DFT results

compound & system & method & ECN of Ce & average bond length l$_{av}$ of Ce [Å] & ECN of Hf & average bond length l$_{av}$ of Hf [Å] & ECN of Zr & average bond length l$_{av}$ of Zr [Å] \\
\hline
Ce-doped antipolar orthorhombic Pbca Hf$_{0.5}$Zr$_{0.5}$O$_{2}$ with 12.5% of the cation sites occupied by Ce & clamped to the polar phase's (001) plane at 0% biaxial strain, in its own lowest orientation, one quasi-random Hf14Zr14Ce4O64 cell & r2SCAN+rVV10 & 6.8 & 2.266 & 6.9 & 2.139 & 6.8 & 2.152 \\